{"compound": "ordered ZnS0.5Se0.5", "space_group": "R3m", "method": "revPBE", "theoretical smallest direct gap [eV]": 1.651}
{"compound": "O3 Rb2 Te1", "space_group": "C2/m", "system": "+2% biaxial strain in the (010) plane", "method": "HSE06@PBE", "theoretical smallest direct gap [eV]": 5.004}